With RPBE//r2SCAN+rVV10, we obtain for the reaction Zr* + 4 F* + 3 CH3OH(g) → Zr vacancy + ZrF(OCH3)3(g) + 3 HF(g) at a top Zr atom (originally bonded to 6 F; already out on the surface, 6.4 Å from its lattice site) on fluorine-terminated m-ZrO2(-111) with a F surface density of 18.0 nm⁻² (rebuilt surface, 1.33 nm² simulation cell) (remark: r2SCAN+rVV10 missed its lab check on which materials etch; the surface has many rebuilt forms, and lower ones may exist; the surface is metastable, as it has a lower form) an overall ΔE per removed atom of 2.39 eV.

Calculations on the reaction Co* + 2 Cl* + 2 Hdmae(g) → Co vacancy + Co(dmae)2(g) + 2 HCl(g) (dmae = 2-dimethylaminoethoxide) at a top Co atom (originally bonded to 5 Cl) on (10-14) facet of CoCl2 (surface unit cell of 1.49 nm²) with ωB97M-V//r2SCAN+rVV10 (remark: r2SCAN+rVV10 missed its lab check on which materials etch) yield an overall ΔE per removed atom of 3.16 eV.

Calculations on the etch reaction SnF4(s) + 4 CH3COOH(g) → Sn(CH3COO)4(g) + 4 HF(g) of SnF4(s) in I4/mmm with RPBE//r2SCAN+rVV10 (remark: only r2SCAN+rVV10 has a lab check's verdict) yield an overall ΔE per removed atom of 0.59 eV.

With r2SCAN+rVV10, we obtain for the reaction Zr* + 4 F* + 3 CH3OH(g) → Zr vacancy + ZrF(OCH3)3(g) + 3 HF(g) at a top Zr atom (originally bonded to 6 F) on β-ZrF4(-111) (1.80 nm² cell) (remark: this method missed its lab check on which materials etch) an overall ΔE per removed atom of 4.10 eV.

With rev-vdW-DF2//r2SCAN+rVV10, we obtain for the etch reaction GaF3(s) + Hdmae(g) → GaF2(dmae)(g) + HF(g) (dmae = 2-dimethylaminoethoxide) of GaF3(s) in R-3c (remark: only r2SCAN+rVV10 has a lab check's verdict) an overall ΔE per removed atom of 1.26 eV.

With rev-vdW-DF2//r2SCAN+rVV10, we obtain for the etch reaction SrF2(s) + 2 iPrOH(g) → Sr(OiPr)2(g) + 2 HF(g) of SrF2(s) in Fm-3m (remark: only r2SCAN+rVV10 has a lab check's verdict) an overall ΔE per removed atom of 5.56 eV.

With ωB97M-V//r2SCAN+rVV10, we obtain for the reaction Zr* + 4 F* + CO(g) → Zr vacancy + ZrF4(CO)(g) at a top Zr atom (originally bonded to 6 F) on amorphous ZrF4 (surface unit cell of 1.39 nm²) (remark: not checked against measurements; one site of one small amorphous model) an overall ΔE per removed atom of 2.68 eV.

With ωB97M-V//r2SCAN+rVV10, we obtain for the reaction Al* + 3 F* + 3 H2O(g) → Al vacancy + Al(OH)3(g) + 3 HF(g) at a top Al atom (originally bonded to 3 F and 3 O) on α-Al2O3(0001) slab with a fluorinated surface holding 10.2 F per nm² (rebuilt surface, 1.37 nm² simulation cell) (remark: r2SCAN+rVV10 missed its lab check on which materials etch; the surface has many rebuilt forms, and lower ones may exist) an overall ΔE per removed atom of 6.05 eV.

Calculations on the reaction Sc* + 3 F* + 2 H2O(g) → Sc vacancy + ScF(OH)2(g) + 2 HF(g) at a top Sc atom (originally bonded to 5 F) on fivefold site of ScF3(100) (surface unit cell of 1.62 nm²) with rev-vdW-DF2//r2SCAN+rVV10 (remark: r2SCAN+rVV10 missed its lab check on which materials etch; includes a rearrangement of the surface; the vacancy's form may be peculiar to r2SCAN+rVV10) yield an overall ΔE per removed atom of 6.24 eV.

With ωB97M-V//r2SCAN+rVV10, we obtain for the reaction In* + 3 F* + Htfac(g) → In vacancy + InF2(tfac)(g) + HF(g) (tfac = trifluoroacetylacetonate) at a top In atom (originally bonded to 3 O and 3 F) on fluorine-terminated bixbyite-type In2O3(111) with a F surface density of 3.4 nm⁻² (surface unit cell of 1.78 nm²) (remark: r2SCAN+rVV10 missed its lab check on which materials etch) an overall ΔE per removed atom of 5.79 eV.

With r2SCAN+rVV10, we obtain for the etch reaction MnCl2(s) + 2 THF(g) → MnCl2(THF)2(g) of MnCl2(s) in R-3m an overall ΔE per removed atom of 0.34 eV.

Calculations on the reaction Al* + 3 F* + 2 Hdmae(g) → AlF(dmae)2(g) + 2 HF(g) (dmae = 2-dimethylaminoethoxide) at the added Al atom (originally bonded to 5 F) on α-AlF3(01-12) plus one AlF3 unit (surface unit cell of 1.92 nm²) with ωB97M-V//r2SCAN+rVV10 (remark: r2SCAN+rVV10 missed its lab check on which materials etch) yield an overall ΔE per removed atom of 2.23 eV.